Computed values

formula	case	method	remark	result
OH-terminated m-HfO2(-111) (terminal OH: 2.3 nm⁻², bridging OH: 2.3 nm⁻²)	Br atom (in Br2Hf; bonded to Hf) of the adsorbed product of the step O-H* + O-HfBr3* → (O)2HfBr2* + HBr (earlier: HfBr4 binds at O-H and loses Br as HBr), surface coverage 0.76 nm⁻²	HSE06 ΔSCF on r2SCAN+rVV10 geometries	its lab check passed, but had no case like this; the product may have lower forms	Br 3d5/2 XPS binding energy referred to the vacuum level of the surface before adsorption and calibrated to a single measured peak 73.92 eV
bare α-Al2O3 (0001) substrate	Br atom (bonded to Al of the surface) of reacted SiBr4 (split into Br3Si (on Al and O) and Br (on Al)), surface coverage 0.73 nm⁻²	HSE06 ΔSCF on r2SCAN+rVV10 geometries	its lab check passed, but had no case like this; other products may be lower	Br 3d5/2 XPS binding energy referred to the vacuum level of the surface before adsorption and calibrated to a single measured peak 73.09 eV
a-SiO2 functionalized with OH at 4.1 groups/nm²	Br atom (in Br2Hf; bonded to Hf; one of 2 alike) of the adsorbed product of the step O-H* + O-HfBr3* → (O)2HfBr2* + HBr (earlier: HfBr4 binds at O-H and loses Br as HBr), surface coverage 0.69 nm⁻²	HSE06 ΔSCF on r2SCAN+rVV10 geometries	its lab check passed, but had no case like this; one small patch, and a learned potential made the glass; the surface is metastable, as it has a lower form; the product may have lower forms	Br 3d5/2 XPS binding energy referred to the vacuum level of the surface before adsorption and calibrated to a single measured peak 75.59 eV
pristine NiAl (110) facet	Br atom (bonded to Al and 2 Ni of the surface) of adsorbed atomic Br, surface coverage 1.08 nm⁻²	r2SCAN ΔSCF on r2SCAN+rVV10 geometries	its lab check passed, but had no case like this	binding energy E_b of the bromine 3d5/2 level with respect to the Fermi energy after calibration to one experimental line 69.22 eV
bare Cu(111) surface	Br atom (bonded to 3 Cu of the surface) of adsorbed atomic Br, surface coverage 1.14 nm⁻²	r2SCAN ΔSCF on r2SCAN+rVV10 geometries	-	binding energy E_b of the bromine 3d5/2 level with respect to the Fermi energy after calibration to one experimental line 68.74 eV
bare Ru(0001) surface	Br atom (bonded to Hf, and to 3 Ru of the surface; one of 2 alike) of intact adsorbed HfBr4, surface coverage 0.99 nm⁻²	RPBE ΔSCF on r2SCAN+rVV10 geometries	its lab check passed, but had no case like this	binding energy E_b of the bromine 3d5/2 level with respect to the Fermi energy after calibration to one experimental line 69.75 eV